According to DFT-PBEsol, the (11-20) surface of rhombohedral PdNiCu2 (R-3m) (d_slab = 3.9 Å) has an electron work function of 4.70 eV.

At the DFT-PBEsol level, the (110) surface of monoclinic YAu8Al2 (C2/m) (d_slab = 12.1 Å) shows an electron work function of 4.93 eV.

At the DFT-r2SCAN level, a (100) film of La3PtTe2 (about 9 Å thick (on the ordered crystal's own axes), with Se for the outermost Te) shows an electron work function of 2.72 eV.

At the HISS level, the (11-20) surface of rhombohedral BaMg2Zn2Ge2 (R-3m) (d_slab = 11.2 Å) (remark: doubtful: this k-mesh is coarse for a metal) shows an electron work function of 3.27 eV.

At the DFT-PBEsol level, the (100) surface of YNiP2 (I-4m2) (7.5 Å film) shows an electron work function of 3.91 eV.

According to DFT-PBEsol, the (100) surface of tetragonal BaAuIn2Ge (I4mm) (d_slab = 7.0 Å) has an electron work function of 3.70 eV.

According to GAM, the (11-20) surface of rhombohedral BaCaF2 (R-3m) (d_slab = 10.9 Å) has an electron work function of 2.22 eV.

According to DFT-PBEsol, the (10-11) surface of rhombohedral Cr2Pd2C (R-3m) (d_slab = 9.6 Å) has an electron work function of 4.58 eV.